Simulation summary

According to r2SCAN on HSE06 geometries, the H interstitial in Si (charge 0, spin 1/2, about D3d symmetry, nucleus: Si with 1 H at 1.62 Å and 3 Si at 2.32 Å, with the most spin, mean of 2 alike) (remark: this charge is never the stable one; probably depends on the cell's size; the isotropic part lacks core polarization) has a ²⁹Si Fermi contact term of -103 MHz and a ²⁹Si anisotropic HFCC A_aniso (A∥ = A_iso + 2A_aniso) of -22.6 MHz.